First-principles data

r2SCAN+U predicts that Ce2NCl2F (Ibam) has an electron effective mass mn* (density of states) of 1.3 m₀, a Nc at room temperature of 3.9e+19 cm⁻³, a ΔE to next CB (same spin) of 0.19 eV, a valence band DOS mass of 24 m₀, a Nv at room temperature of 2.9e+21 cm⁻³ and a VB1–VB2 splitting in the spin channel of the VBM of 0.00 eV.